Task: estimate the r2SCAN meta-GGA result for InGaAl₆As₆BiSb (No. 8).
Answer: mean distance from In to its 4 nearest neighbours 2.620 Å and mean distance from Ga to its 4 nearest neighbours 2.483 Å